Simulation summary

Formula & Symmetry & System & Theory & Remark & Result \\
\hline
corundum (Al2O3) & - & under biaxial strain of -3.6% in the (0001) plane, other dimensions fixed & DFT-LDA & - & reciprocal of the direction-averaged inverse hole effective mass 1.190 m_e; strain energy per atom 49.80 meV/atom; avg. in-plane stress (+ = tension) -28.01 GPa \\
Li5NCl2 & R-3m & pressure: 12 GPa & DFT (PBE) & without LO-TO splitting & highest Γ-point phonon frequency 786 cm^-1 \\
Hf4CSb4 & I4/mmm & - & DFT (PBEsol) & - & formation energy 0.2 eV per atom \\
Co3ZnF8 & P2/m & under uniaxial strain of -3% in the [010] direction & DFT (PBE) & - & magnetic moment 0.8 μB per atom \\
Mo4S3Te5 & Pm & -1.5% biaxial strain in the (001) plane & PBE+D3(BJ) & - & first-shell Te bond distance (max.) 2.773 Å; relative change in the (001) interplanar spacing 2.069 % \\
rock salt HfC & Fm-3m & [001] axis strained by +1.5%, remaining dimensions unchanged & AM05 & doubtful: the differences between the cells may be largely numerical noise or rounding & lowest zone-center optical phonon frequency (negative if imaginary) 411.1 cm^-1 \\
SnMoO4 & Cmmm & under biaxial strain of +0.5% in the (001) plane & MACE-MPA-0 (machine-learned potential) & - & volume per atom 12 Å³ per atom \\
Sc2GaN3 & C2/c & - & DFT-LDA & - & computed energy band gap 0.9 eV \\
NaCrTeS4 & P2/m & - & DFT (PBEsol) & doubtful: it includes the strain energy of another functional's geometry & formation energy -0.5 eV per atom \\
AgInCuSn & Pm & pressure: 1 GPa & DFT (PBE) & - & unit cell dimension a 5.712 Å; b-axis lattice constant 4.225 Å; c-axis lattice parameter 6.893 Å; ρ 8.116 g/cm^3; mean nearest-neighbour (NN) spacing 2.707 Å; shortest Sn–neighbor distance in the first coordination shell 2.606 Å \\
TiMoS5 & Pmn21 & pressure: 3 GPa & DFT (PBEsol) & - & ρ 3.611 g/cm^3; mean nearest-neighbour (NN) spacing 2.202 Å; shortest S–neighbor distance in the first coordination shell 2.064 Å; first-shell S bond distance (max.) 2.393 Å; relative volume change -12.58 % \\
CaSrSn2O6 & Amm2 & - & DFT (PBEsol) & - & volume per atom 13 Å³ per atom \\
ordered Ga0.5Al0.5N & P3m1 & under biaxial strain of +2% in the (11-20) plane & SevenNet-0 (machine-learned potential) & without LO-TO splitting & highest Γ-point phonon frequency 642 cm^-1 \\
P4Te3 & R-3m & - & r2SCAN+rVV10 & - & ρ 5.352 g/cm^3; mean nearest-neighbour (NN) spacing 2.653 Å; unit cell dimension a 3.817 Å; c-axis lattice parameter 37.37 Å; mean first-shell distance ⟨R⟩ for the P site 2.669 Å \\
ZrSnO4 & Pnc2 & - & r2SCAN meta-GGA & - & me* 0.58 m_e \\
Sn2GeSi3N8 & Pm & - & PET-OMat-S (machine-learned potential) & - & volume per atom 13 Å³ per atom \\
cubic CsO4Cl & - & under uniaxial strain of -0.5% in the [110] direction & DFT-LDA & - & me* 0.58 m_e \\
CuIrNiAl & R3m & - & DFT (PBE) & - & ρ 11.11 g/cm^3; mean nearest-neighbour (NN) spacing 2.475 Å; unit cell dimension a 4.156 Å; c-axis lattice parameter 20.47 Å; mean first-shell distance ⟨R⟩ for the Cu site 2.696 Å \\
In2SbI & - & sheet & RPBE & doubtful & electron affinity (EA) 2.6 eV \\
Y4OsCo6Sn6 & Im-3m & - & DFT (PBE) & - & magnetic moment 0.0 μB per atom \\
LiMnSiO4 & P212121 & - & r2SCAN meta-GGA & - & largest single-site spin moment (m_max) 3.790 Bohr magnetons \\
InGa2AlSb4 & R3m & -1.5% biaxial strain in the (0001) plane & PET-MAD-S 1.6 (machine-learned potential) & - & strain energy per atom 4.173 meV/atom; avg. in-plane stress (+ = tension) -1.528 GPa \\
Hf2Si4CGe5 & P3m1 & - & DFT (PBE) & - & density of states N(E) averaged over approximately EF ± 0.4 eV 0.558 states/eV per atom \\
MnBr2 & C2/m & under biaxial strain of -0.8% in the (001) plane & r2SCAN+rVV10 & doubtful & me* 1.65 m_e \\